Computed values

Q: What does PBEsol give for W2MoGe3Si3 (Cm) (-0.75% uniaxial strain along [001])?
A: The maximum first-shell bond length around tungsten is 2.715 Å and the ⟨ε_⊥⟩ is 0.112 %.

Q: What does PBE give for WCrGe2Si2 (Amm2) (+3% biaxial strain in the (001) plane)?
A: The maximum first-shell bond length around tungsten is 2.713 Å and the ε_zz (z normal to the (001) plane) is -1.177 %.

Q: What does PBEsol give for O5TiW (Pm) (-3.6% uniaxial strain along [001])?
A: The maximum first-shell bond length around tungsten is 2.116 Å and the ⟨ε_⊥⟩ is 0.623 %.

Q: What does PBE give for HfO5W (Pm) (+1% biaxial strain in the (100) plane)?
A: The maximum first-shell bond length around tungsten is 2.091 Å and the ε_zz (z normal to the (100) plane) is -0.613 %.